Simulation summary

formula; symmetry; method; mean atoms-in-molecules (AIM) charge on La [e]; mean atoms-in-molecules (AIM) charge on Ga [e]; mean atoms-in-molecules (AIM) charge on Sn [e]; mean atoms-in-molecules (AIM) charge on O [e]
La3Ga5SnO14; P321; r2SCAN meta-GGA; 2.24; 1.92; 2.57; -1.35